Simulation summary

1. HfO2/SiO2 on Si(001), O atom (bonded to 1 Si at 1.60 Å and 1 Hf at 1.97 Å with an angle of 128°; 2.3 Å from the defect's centre; at the SiO2/HfO2 interface nearest the channel's upper face) at an O vacancy (charge 0; 0.1 Å into the amorphous SiO2 from the SiO2/HfO2 interface nearest the channel's upper face) in a stack: HSE06 ΔSCF (remark: atoms' shifts narrowly missed their lab check; one small model of the interface) core-level O 1s binding-energy shift (relative to the mean line inside the amorphous SiO2 on the channel's upper face without the defect) -1.89 eV
2. m-zirconium(IV) oxide, N incorporated on the O sublattice neighboring Al incorporated on the Zr sublattice, S = 1/2 center of charge +3 and roughly C1 symmetry, on the O site coordinated by 3 Zr at 2.09 Å on average: r²SCAN on HSE06 geometries net spin on all the Al atoms 0.01 electrons, net spin on all the N atoms 0.55 electrons, net spin on all the O atoms 0.40 electrons, net spin on all the Zr atoms 0.04 electrons
3. pristine (001) facet of anatase TiO₂, etch step COF2(g) → COF (on 1 O and 1 Ti) + F (on 1 Ti) (COF2 breaking its C-F bond), 1.28 nm² surface cell: ωB97M-V//r²SCAN+rVV10 (remark: not checked against measurements; a barrierless path may exist; a higher saddle may lie on the way; the path starts from an adduct; the saddle covers only a later part of the step; the saddle covers only part of the step; the surface is metastable, as it has a lower form) reverse barrier 1.06 eV
4. aluminium (#225), randomly distributed Zn_Al substitutional defects, N_defects/N_sites = 12.0/100, static ions, directional average: LDA + Kubo-Greenwood on PBEsol geometries residual resistivity 1.9 μΩ cm, residual resistivity per defect concentration 0.16 μΩ cm per % of sites
5. magnesium-doped 4H-SiC (P6_3mc) containing 1.3×10²¹ cm⁻³ of substitutional Mg_Si (2.78% of that sublattice), periodically repeated neutral dopants, k site coordinated by 4 C, r2SCAN lattice constants of the pristine host, site symmetry 3m, no SOC: HSE06 on r²SCAN geometries (remark: not checked against measurements; another form is close in energy, and other methods may prefer it; the valence band edge is ill-defined) shift on doping of the lowest level into which the valence band edge splits (minority spin) -0.124 eV, spectral weight of the lowest level into which the valence band edge splits (minority spin) 78 %, shift on doping of the second-lowest level into which the valence band edge splits (minority spin) 1.207 eV, spectral weight of the second-lowest level into which the valence band edge splits (minority spin) 19 %
6. gallium mononitride, F incorporated on the N sublattice neighboring Be incorporated on the Ga sublattice, ground-state configuration in each charge state: HSE06 (remark: not checked against measurements) relaxation volume (charge +1, Fermi level at the valence band top) -1.3 Å³, relaxation volume (charge +1, Fermi level at the conduction band bottom) 4.8 Å³, slope of the formation energy with tensile biaxial strain in the (001) plane (charge +1, Fermi level at the valence band top) -31 meV/%, slope of the formation energy with tensile strain under uniaxial stress along [100] (charge +1, Fermi level at the valence band top, minimum over orientations) -29 meV/%, slope of the formation energy with tensile strain under uniaxial stress along [100] (charge +1, Fermi level at the valence band top, maximum over orientations) 27 meV/%
7. hydroxylated (101) surface of α-cristobalite SiO₂, 4.9 OH nm⁻², all single silanols, reaction O-WCl4* + Si2H6 → O-WHCl3* + SiH2(SiH3)Cl (ligand swap with a co-reactant; following O-H* + WCl5 → O-WCl4* + HCl; the grafted W is bonded to one O and one OH of the surface), 1.63 nm² surface cell: HSE06-D3(BJ)//r²SCAN+rVV10 with a ωB97M-V cluster correction (remark: not checked against measurements; the reference surface relaxed to a lower form) activation barrier (from the adsorbed state) 0.96 eV, transition-state energy (relative to the separated reactants) 0.52 eV, reverse barrier (from the adsorbed products) 0.90 eV, overall barrier (largest rise from any state to a later one, desorption included) 0.96 eV
8. Al1 Sc1 (#221), Ga diffusion by exchange with a vacancy, initial configuration Ga on Sc site plus V(Sc), ground-state pair has Ga shifted to the Al site: RPBE on r²SCAN geometries (remark: the same calculation in r2SCAN missed its lab check; the whole cell distorts, so it may depend on the cell's size; an upper bound) activation energy of diffusion at a fixed vacancy concentration 0.84 eV
9. gas-phase dissociative electron attachment e⁻ + Mg(EtCp)(NH2) → Mg(NH2) + EtCp⁻: PBE0-D3(BJ)//ωB97X-D3(BJ) (remark: not checked against measurements) thermochemical threshold energy at 0 K 1.75 eV
10. the reaction Ta(CH3O)4(NH)* → Ta(CH3O)4N* + H* on N-terminated ε-TaN(10-11): rev-vdW-DF2 (remark: this method puts whole depositions too far uphill) reaction energy (each species adsorbed separately) -0.82 eV
11. reaction Rh(CH2CHCHCH2)(Cp)* → Rh(Cp)* + CH2CHCHCH2* on Rh(111) precovered with 10.2 O per nm², surface cell area 1.57 nm²: optB88-vdW//rev-vdW-DF2 (remark: the same calculation in rev-vdW-DF2 missed its lab check on clean surfaces' barriers; DFT didn't follow the whole path; the clean surface's value is doubtful; it binds differently on the clean surface) energy of the transition state less that on the clean surface, both relative to the gas 1.40 eV
12. monoclinic hafnium(IV) oxide, interstitial H neighboring W incorporated on the Hf sublattice, total magnetic moment 1 μB for q = -2 and 0 μB for q = -3: r2SCAN (remark: such values missed their lab check) relaxation energy (charge -2, from the geometry of charge -3) 0.80 eV, Huang Rhys factor (charge -2, from the geometry of charge -3) 22, effective phonon energy (charge -2, along the -2/-3 configuration coordinate) 28 meV, relaxation energy (charge -3, from the geometry of charge -2) 0.73 eV, Huang Rhys factor (charge -3, from the geometry of charge -2) 19, effective phonon energy (charge -3, along the -2/-3 configuration coordinate) 28 meV
13. diamond(100)-(2×1) with 1 H per dimer carbon (2 per dimer), etch step (*C)2(*CH)CH + HF(g) → (*C)2(*CH)CF + H2(g) (HF replacing H), 1.01 nm² surface cell: transition-state theory on r²SCAN+rVV10 (remark: this method missed its lab check on barriers) log10 of the rate of crossing the barrier in s⁻¹ (from the gas at 1 Torr, per free site, 25 °C) -56.3, log10 of the rate of crossing the barrier in s⁻¹ (from the gas at 1 Torr, per free site, 250 °C) -30.5, log10 of the rate of crossing the barrier in s⁻¹ (from the gas at 1 Torr, per free site, 600 °C) -16.5, log10 of the rate constant of crossing the barrier in s⁻¹ (from the adsorbed state, 25 °C) -50.7, log10 of the rate constant of crossing the barrier in s⁻¹ (from the adsorbed state, 250 °C) -23.9
14. atomic H adsorbate on the TiSi (210) facet terminated by both Si and Ti, axes b < c < a, 1.0 H atoms/nm², most stable site: rev-vdW-DF2 height of H above the clean surface's top atoms 0.44 Å, distance from H to the nearest Si 1.77 Å, distance from H to the nearest Ti 1.94 Å, Bader charge of H -0.60 e
15. Y₂O₃ with an amorphous structure, one H2 molecule, at one cell's bottleneck, in a ring of 4 Y and 4 O atoms, centred 1.95 Å from the nearest atom of the undisturbed glass, closest contact H to O 1.77 Å: transition-state theory on r²SCAN+rVV10 (remark: not checked against measurements; a learned potential made the glass; for the intact gas, which may also react with the glass; uncertain by an order of magnitude or more; a real film may be far more permeable) log10 of the permeability in mol/(m s Pa) (that cell's, dilute gas, 25 °C) -26.7, log10 of the permeability in mol/(m s Pa) (that cell's, dilute gas, 200 °C) -21.9, log10 of the permeability in mol/(m s Pa) (that cell's, dilute gas, 400 °C) -19.4
16. In-Ga-O in the amorphous phase (In:Ga at. ratio 1:5), Ga atom (bonded to 4 O; 3.76 Å from the defect) at an O vacancy holding two H (charge +2; as one H on metal and a hydroxyl; the missing O was bonded to 3 Ga; nearest metals Ga at 1.9 Å, Ga at 1.9 Å, Ga at 3.1 Å, Ga at 3.8 Å and Ga at 3.9 Å): r2SCAN (remark: such values missed their lab check; a learned potential made the glass; the sign means little, as η is near 1) quadrupole coupling C_Q of ⁷¹Ga -18.4 MHz, field-gradient asymmetry η 0.99
17. tetraboron carbide (#8), Bi incorporated on the C sublattice, 2a site, 6-fold coordinated by B, average neighbour distance 1.74 Å, with elemental reservoirs: rev-vdW-DF2 with HSE06 band edges (remark: not converged with the cell's size; not checked against measurements) formation energy with Fermi level in mid gap 8.39 eV, most stable charge with Fermi level in mid gap 1 e
18. solid Ta(C8H16N2)(C5Me5)(NHtBu) (C8H16N2 has SMILES C=C([N-]C(C)C)[N-]C(C)C), molecular crystal, space group P21/c, Z = 4 in the primitive cell: r²SCAN+rVV10//rev-vdW-DF2 (remark: the same calculation in rev-vdW-DF2 missed its lab check on differences between like compounds) static sublimation energy (no vibrations) 139.9 kJ/mol, sublimation enthalpy at 298 K (estimated as the static energy minus 2RT) 135.0 kJ/mol
19. amorphous oxide with a metal composition of In:Ga:Zn = 5:1:6, In atom (neighbours O at 2.08, 2.13, 2.17 and 2.27 Å; H at 2.00 Å; nearest metal Zn at 3.01 Å; 2.0 Å from the defect) at an O vacancy holding one H (charge 0; as H on metal; the missing O was bonded to 2 In and 2 Zn; nearest metals In at 1.7 Å, In at 2.1 Å, Zn at 2.5 Å, Zn at 2.7 Å and Zn at 2.9 Å): HSE06 on r²SCAN geometries (remark: not checked against measurements; a learned potential made the glass; it may ionize in a larger cell; this method's Ga and In couplings were 30 to 70% too small in two measured radicals; the isotropic part lacks core polarization; this form is never the stable one in HSE06) isotropic ¹¹⁵In hyperfine coupling 404 MHz, principal ¹¹⁵In hyperfine value (smallest in size) 375 MHz, principal ¹¹⁵In hyperfine value (middle in size) 376 MHz, principal ¹¹⁵In hyperfine value (largest in size) 461 MHz
20. Ir(CH₂CHCH₂)(CO)₃* + O* → Ir(CH₂CCH₂)(CO)₃* + OH* on Ir(211) (7.7 O/nm² precoverage), surface cell area 1.82 nm²: r²SCAN+rVV10//rev-vdW-DF2 (remark: the same calculation in rev-vdW-DF2 missed its lab check on clean surfaces' barriers; an adsorbed state may be short-lived; it may split as it lands; the barrier may be too high, as the path starts above the reactants' lowest state) activation barrier from the separately adsorbed reactants 1.78 eV
21. Si(100)(2×1) with two H atoms per dimer (one on each Si), etch step (*Si)2(*SiH)Si• + HCl(g) → (*Si)2(*SiH)SiCl + H(g) (the dangling bond taking Cl from HCl), 1.18 nm² surface cell: RPBE//r²SCAN+rVV10 (remark: r2SCAN+rVV10 missed its lab check on barriers; semilocal DFT tends to lower or remove radicals' barriers) activation barrier (from the adsorbed state) 0.78 eV, transition-state energy (relative to the separated reactants) 0.81 eV, reverse barrier (from the adsorbed products) 0.22 eV, overall barrier (largest rise from any state to a later one, desorption included) 0.81 eV
22. α-aluminum(III) oxide, O vacancy neighboring Y incorporated on the Al sublattice, total magnetic moment 1 μB for q = +1 and 0 μB for q = 0: HSE06 transition level above valence band (+1/0) 4.30 eV, transition level below conduction band (+1/0) 3.81 eV
23. hydrogen transfer to the surface (SiH₂Cl₂* → SiHCl₂* + H*) on Si-terminated C54-TiSi₂(111) with an initial I adatom density of 5.9 nm⁻², surface cell area 1.36 nm²: harmonic transition-state theory on r²SCAN+rVV10//rev-vdW-DF2 (remark: the same calculation in rev-vdW-DF2 missed its lab check on clean surfaces' barriers; the surface itself rearranges; the layer rearranges into a lower form than its reference; the layer has a lower arrangement that the search missed; counts from the reactant's rearranged layer; the top may be too high, as its layer is in a higher form than the reactant's) log10 of the forward rate constant in s⁻¹ (200 °C) 0.2, log10 of the forward rate constant in s⁻¹ (300 °C) 2.2, log10 of the forward rate constant in s⁻¹ (400 °C) 3.6
24. ordered Ge₀.₂₅Si₀.₇₅ (#115), Mg incorporated on the Si sublattice, ordered alloy, Wyckoff 2g, site coordination 2 Si + 2 Ge, d_avg = 2.38 Å: DD-RSH-CAM distance from the Mg atom to its nearest neighbour, Si (charge -1) 2.50 Å, displacement of the Mg atom from the lattice site (charge -1) 0.05 Å